Calculated properties

DFT-r2SCAN gives Y4RhIn3 in P4/mmm a mean Bader basin volume (Y) of 17.5 Å³, a mean Bader basin volume (Rh) of 27.8 Å³ and a mean Bader basin volume (In) of 33.7 Å³.
DFT-r2SCAN predicts that Sc2RhPt5 in Pbam has a reflectance (450 nm) of 59 %, a reflectance (550 nm) of 58 %, a reflectance (633 nm) of 50 % and a reflectance (650 nm) of 50 %.
r2SCAN+rVV10 gives CsBa2At5 in Immm a nearest neighbours (Ba–At) of 3.43 Å and a nearest neighbours (Cs–At) of 4.23 Å.
r2SCAN+rVV10 gives Tl3Cu2SnBr9 in P-3m1 a band centre from the Fermi level (filled shells, Sn 5s) of -6.97 eV, an electrons per atom (filled shells, Sn 5p) of 1.8, an electrons per atom (filled shells, Br 4p) of 5.4 and a band centre from the Fermi level (filled shells, Br 4p) of -2.94 eV.
DFT-HSE06 predicts that NiHf3S6 in R-3 has a sizes of the largest moments within atomic spheres (Ni) of 0.95 μB.
r2SCAN+U gives Li2InVF6 in P1 a magnetisation of 0.17 T.
DFT-r2SCAN predicts that Nd2MoTe4O14 in P-1 (remark: 4f levels left out) has an energy above hull of 5 meV/atom, a density of 5.49 g/cm³ and a formation energy with spin-orbit coupling of -1.986 eV/atom.
DFT-r2SCAN predicts that Sc2Pd2Ga3 in C2/m has an interband ε2 (3 eV) of 10 and an interband ε2 (5 eV) of 8.7.